{"compound": "a free-standing (110) film of 6 cation layers cut from tetragonal (P42/nmc) HfO2", "system": "indexed on a 3.6 × 3.6 × 5.2 Å cell, in-plane lattice relaxed, with areas as cut, bare, held to its symmetry", "method": "r2SCAN+rVV10", "remark": "not checked against measurements; keeps its phase only while its symmetry is held", "average Bader charge on the cations of cation plane 1, counting inwards from the surface (mean of the two sides) [e]": 2.59, "average Bader charge on the cations of cation plane 2, counting inwards from the surface (mean of the two sides) [e]": 2.66, "average Bader charge on the cations of cation plane 3, counting inwards from the surface (mean of the two sides) [e]": 2.67}
{"compound": "a free-standing (101) film of 5 cation layers cut from tetragonal (P42/nmc) Hf0.5Zr0.5O2", "system": "indexed on a 3.6 × 3.6 × 5.2 Å cell, Hf and Zr in alternate planes, with 1 × (O replaced by 2 Cl) on each face per 45 Å² cell", "method": "r2SCAN+rVV10", "remark": "not checked against measurements", "average Bader charge on the cations of cation plane 1, counting inwards from the surface (mean of the two sides) [e]": 2.63, "average Bader charge on the cations of cation plane 2, counting inwards from the surface (mean of the two sides) [e]": 2.68, "average Bader charge on the cations of cation plane 3, counting inwards from the surface (mean of the two sides) [e]": 2.68}
{"compound": "a free-standing (011) film of 3 cation layers cut from monoclinic (P21/c) ZrO2", "system": "bare", "method": "r2SCAN+rVV10", "remark": "not checked against measurements", "average net cation charge from Bader analysis in cation layer 1, counted from the termination with the higher vacuum level [e]": 2.60, "average net cation charge from Bader analysis in cation layer 2, counted from the termination with the higher vacuum level [e]": 2.64, "average net cation charge from Bader analysis in cation layer 3, counted from the termination with the higher vacuum level [e]": 2.57}